Calculations on orthorhombic CaZrO3 (-0.8% [010] uniaxial strain) with GLLB-SC yield a calculated band-gap energy of 7.18 eV.
With HISS+SOC, we obtain for monoclinic AuInSn (C2/m, monoclinic) a calculated band-gap energy of 0.00 eV.
With hybrid DFT (HSE06), we obtain for hexagonal YbPdAs (P-62m, hexagonal) (P = 2 GPa) (remark: 4f levels left out) a calculated band-gap energy of 0.00 eV.
Calculations on orthorhombic PF3 (Ama2, orthorhombic) with evGW@r2SCAN yield a calculated band-gap energy of 11.30 eV.